Simulation summary

rev-vdW-DF2 predicts that the reaction MoBr4* → MoBr3* + Br* on Mo(110) precovered with 10.7 NH per nm² (1.12 nm² cell) (remark: this method missed its lab check on clean surfaces' barriers; the clean surface's value is doubtful) has a ΔΔE_TS (covered − clean, each vs. gas phase) of 3.22 eV.
optB88-vdW//rev-vdW-DF2 gives the reaction SiH3Cl* → SiH2Cl* + H* on Si-terminated Mo3Si(110) precovered with 17.0 O per nm² (1.35 nm² cell) (remark: the same calculation in rev-vdW-DF2 missed its lab check on clean surfaces' barriers; the layer has a lower arrangement that the search missed; the surface itself rearranges; counts from the reactant's rearranged layer; the top may be too high, as its layer is in a higher form than the reactant's; the search may have missed a lower arrangement of the layer; may include a further rebuilding of the surface; only an estimate, as no saddle converged; it binds differently on the clean surface) a ΔΔE_TS (covered − clean, each vs. gas phase) of 5.17 eV.
r²SCAN+rVV10//rev-vdW-DF2 gives HCHO* dissociation into CH<sub>2</sub>* + O* on the Rh(111) surface at an acac coverage of 1.9 nm⁻² (1.57 nm² cell, acac: acetylacetonate) (remark: the same calculation in rev-vdW-DF2 missed its lab check on clean surfaces' barriers; the slab's lower magnetic state isn't used; the clean surface's cell may differ in width) a ΔΔE_TS (covered − clean, each vs. gas phase) of 0.05 eV.
r²SCAN+rVV10//rev-vdW-DF2 predicts that the reaction Ru(acac)2(CO)<sub>2</sub>* → Ru(CH<sub>3</sub>C(O)CHC(CH<sub>2</sub>)O)(acac)(CO)<sub>2</sub>* + H* on Ru(0001) predosed with 12.6 Si per nm² (1.59 nm² cell, acac: acetylacetonate) (remark: the same calculation in rev-vdW-DF2 missed its lab check on clean surfaces' barriers; the layer has a lower arrangement that the search missed; the search may have missed a lower arrangement of the layer; DFT didn't follow the whole path; it binds differently on the clean surface) has a ΔΔE_TS (covered − clean, each vs. gas phase) of 2.82 eV.
rev-vdW-DF2 gives the reaction Ni(EtCp)2* → Ni(EtCp)* + (EtCp)* on Al/Ni-terminated NiAl(110) precovered with 12.2 Al per nm² (1.64 nm² cell) (remark: this method missed its lab check on clean surfaces' barriers; DFT didn't follow the whole path; it binds differently on the clean surface; the clean surface's value is doubtful) a ΔΔE_TS (covered − clean, each vs. gas phase) of -0.47 eV.
r²SCAN+rVV10//rev-vdW-DF2 gives the surface reaction (CH3)2NNH2(ads) → CH3N(CH2)NH2(ads) + H(ads) on Cp-covered Ir(111) (1.9 Cp nm⁻²) (1.61 nm² cell) (remark: the same calculation in rev-vdW-DF2 missed its lab check on clean surfaces' barriers; the layer has a lower arrangement that the search missed; the clean surface's cell may differ in width) a ΔΔE_TS (covered − clean, each vs. gas phase) of 0.57 eV.
optB88-vdW//rev-vdW-DF2 gives Si<sub>2</sub>Cl<sub>6</sub>* dissociation to SiCl<sub>2</sub>SiCl<sub>3</sub>* + Cl* on the (10-12) face of Si-terminated NbSi<sub>2</sub> carrying 3.3 N(CH<sub>3</sub>)<sub>2</sub> per nm² (1.53 nm² cell) (remark: the same calculation in rev-vdW-DF2 missed its lab check on clean surfaces' barriers; the layer rearranges into a higher form than its reference, and a lower one may exist; the search may have missed a lower arrangement of the layer; getting through the layer probably has a higher barrier; it binds differently on the clean surface) a ΔΔE_TS (covered − clean, each vs. gas phase) of -0.39 eV.
RPBE//rev-vdW-DF2 predicts that AlH(CH<sub>3</sub>)<sub>2</sub>* dissociation to AlH(CH<sub>3</sub>)* and CH<sub>3</sub>* on Al-precovered, Al-terminated Al<sub>3</sub>Ti(110) (17.1 added atoms/nm²) (1.4 nm² cell) (remark: the barrier may be too high, as the path starts above the reactants' lowest state; the clean surface's value is doubtful) has a ΔΔE_TS (covered − clean, each vs. gas phase) of 0.62 eV.
RPBE//rev-vdW-DF2 gives the reaction H2* → 2 H* on Al/Rh-terminated RhAl(110) precovered with 15.8 Al per nm² (1.01 nm² cell) (remark: the surface itself rearranges; it binds differently on the clean surface) a ΔΔE_TS (covered − clean, each vs. gas phase) of 1.29 eV.
RPBE//rev-vdW-DF2 predicts that the reaction SiH2Cl2* → SiH2Cl* + Cl* on Si-terminated TaSi2(10-12) precovered with 6.5 I per nm² (1.53 nm² cell) (remark: the layer rearranges into a higher form than its reference, and a lower one may exist; the search may have missed a lower arrangement of the layer; it binds differently on the clean surface) has a ΔΔE_TS (covered − clean, each vs. gas phase) of 2.90 eV.
RPBE//rev-vdW-DF2 gives SiH<sub>3</sub>CH<sub>3</sub>(ads) → SiH<sub>2</sub>CH<sub>3</sub>(ads) + H(ads) on Si-terminated PtSi(011), axes b < a < c, at an Si precoverage of 15.8 nm⁻² (1.58 nm² cell) (remark: the surface itself rearranges; the search may have missed a lower arrangement of the layer; it binds differently on the clean surface) a ΔΔE_TS (covered − clean, each vs. gas phase) of 0.45 eV.
r²SCAN+rVV10//rev-vdW-DF2 predicts that the reaction SiH3Cl* → SiH2Cl* + H* on Ru/Si-terminated CsCl-type RuSi(110) precovered with 13.4 O per nm² (0.97 nm² cell) (remark: the same calculation in rev-vdW-DF2 missed its lab check on clean surfaces' barriers; the layer has a lower arrangement that the search missed; the surface itself rearranges; counts from the reactant's rearranged layer; may include a further rebuilding of the surface; it binds differently on the clean surface) has a ΔΔE_TS (covered − clean, each vs. gas phase) of 2.64 eV.
optB88-vdW//rev-vdW-DF2 predicts that the reaction Si2Cl6* → 2 SiCl3* on Si-terminated IrSi(011) (axes b < a < c) precovered with 7.6 Cl per nm² (1.57 nm² cell) (remark: the same calculation in rev-vdW-DF2 missed its lab check on clean surfaces' barriers; the layer rearranges into a higher form than its reference, and a lower one may exist; only an estimate, as no saddle converged; the clean surface's value is doubtful; it binds differently on the clean surface) has a ΔΔE_TS (covered − clean, each vs. gas phase) of 2.68 eV.
optB88-vdW//rev-vdW-DF2 gives the reaction RuCp2* → Ru(Cp)* + (Cp)* on Al-terminated RuAl(100) precovered with 22.3 Ru per nm² (1.61 nm² cell) (remark: the same calculation in rev-vdW-DF2 missed its lab check on clean surfaces' barriers; the program warned about an electronic state; the search may have missed a lower arrangement of the layer; it binds differently on the clean surface; the clean surface's value is doubtful) a ΔΔE_TS (covered − clean, each vs. gas phase) of -6.60 eV.
r²SCAN+rVV10//rev-vdW-DF2 predicts that the reaction Sc(Me-amd)Cp2* → Sc(CH3NC(CH3)NCH2)Cp2* + H* on Al/Sc-terminated Al3Sc(111) precovered with 2.0 Me-amd per nm² (2.03 nm² cell, Me-amd: N,N'-dimethylacetamidinate) (remark: the same calculation in rev-vdW-DF2 missed its lab check on clean surfaces' barriers; it binds differently on the clean surface) has a ΔΔE_TS (covered − clean, each vs. gas phase) of 0.51 eV.
RPBE//rev-vdW-DF2 gives the reaction Ni(iPr-amd)2* → Ni(CH3CH(CH3)NC(CH2)NCH(CH3)CH3)(iPr-amd)* + H* on Ni/Si-terminated NiSi(111) precovered with 3.9 Cl per nm² (1.54 nm² cell, iPr-amd: N,N'-diisopropylacetamidinate) (remark: the saddle has no imaginary mode on a rigid slab; the surface itself rearranges; the layer rearranges into a higher form than its reference, and a lower one may exist; the search may have missed a lower arrangement of the layer; the clean surface was searched harder than the layer; it binds differently on the clean surface) a ΔΔE_TS (covered − clean, each vs. gas phase) of 2.35 eV.
RPBE//rev-vdW-DF2 predicts that Si<sub>2</sub>H<sub>6</sub>* → SiH<sub>3</sub>SiH<sub>2</sub>* + H* on Co/Si-terminated CoSi(100) with 3.2 Me-amd per nm² (1.56 nm² cell, Me-amd: N,N'-dimethylacetamidinate) (remark: the layer has a lower arrangement that the search missed; the clean surface's cell may differ in width) has a ΔΔE_TS (covered − clean, each vs. gas phase) of 2.26 eV.
optB88-vdW//rev-vdW-DF2 predicts that the reaction MoH2Cp2* → MoH2(cyclo[CCHCHCHCH])(Cp)* + H* on Si-terminated tetragonal MoSi2(112) precovered with 19.4 Mo per nm² (1.65 nm² cell) (remark: the same calculation in rev-vdW-DF2 missed its lab check on clean surfaces' barriers; the clean surface's value is doubtful; it binds differently on the clean surface) has a ΔΔE_TS (covered − clean, each vs. gas phase) of -3.64 eV.
r²SCAN+rVV10//rev-vdW-DF2 predicts that the reaction Cu(Me-amd)* → Cu(CH3NC(CH3)NCH2)* + H* on Al-terminated θ-CuAl2(001) precovered with 2.2 Me-amd per nm² (1.83 nm² cell, Me-amd: N,N'-dimethylacetamidinate) (remark: the same calculation in rev-vdW-DF2 missed its lab check on clean surfaces' barriers; the layer has a lower arrangement that the search missed; the surface itself rearranges; the layer rearranges into a higher form than its reference, and a lower one may exist; the clean surface was searched harder than the layer; the clean surface's cell may differ in width) has a ΔΔE_TS (covered − clean, each vs. gas phase) of 1.54 eV.
r²SCAN+rVV10//rev-vdW-DF2 gives the reaction SiH3Cl* → SiH2Cl* + H* on Si-terminated CoSi2(111) precovered with 2.7 Me-amd per nm² (1.49 nm² cell, Me-amd: N,N'-dimethylacetamidinate) (remark: the same calculation in rev-vdW-DF2 missed its lab check on clean surfaces' barriers; the layer has a lower arrangement that the search missed; the clean surface's cell may differ in width; DFT didn't follow the whole path; the clean surface's value is doubtful; it binds differently on the clean surface) a ΔΔE_TS (covered − clean, each vs. gas phase) of -0.13 eV.
r²SCAN+rVV10//rev-vdW-DF2 predicts that the reaction CHCCHCC* → CCCHCC* + H* on Al/Co-terminated CoAl(110) precovered with 4.4 O per nm² (0.91 nm² cell) (remark: the same calculation in rev-vdW-DF2 missed its lab check on clean surfaces' barriers; counts from the reactant's rearranged layer; the slab's lower magnetic state isn't used) has a ΔΔE_TS (covered − clean, each vs. gas phase) of 0.02 eV.
RPBE//rev-vdW-DF2 predicts that hydrogen loss from adsorbed Si<sub>3</sub>H<sub>8</sub> (Si<sub>3</sub>H<sub>8</sub>* → SiH<sub>3</sub>SiHSiH<sub>3</sub>* + H*) on the Si-terminated C54-TiSi<sub>2</sub>(111) slab carrying 3.7 preadsorbed N(CH<sub>3</sub>)<sub>2</sub>/nm² (1.36 nm² cell) (remark: the layer rearranges into a higher form than its reference, and a lower one may exist; it binds differently on the clean surface; the clean surface's value is doubtful) has a ΔΔE_TS (covered − clean, each vs. gas phase) of 1.55 eV.
optB88-vdW//rev-vdW-DF2 predicts that the decomposition of AlI<sub>3</sub>* to AlI<sub>2</sub>* + I* over Al/Ir-terminated IrAl(110) in the presence of preadsorbed atomic fluorine (9.8 atoms/nm²) (1.02 nm² cell) (remark: the same calculation in rev-vdW-DF2 missed its lab check on clean surfaces' barriers; the layer has a lower arrangement that the search missed; the barrier may be too high, as the path starts above the reactants' lowest state; the saddle has no imaginary mode on a rigid slab; the surface itself rearranges; the layer rearranges into a higher form than its reference, and a lower one may exist; the search may have missed a lower arrangement of the layer; may include a further rebuilding of the surface; the clean surface's value is doubtful) has a ΔΔE_TS (covered − clean, each vs. gas phase) of 0.25 eV.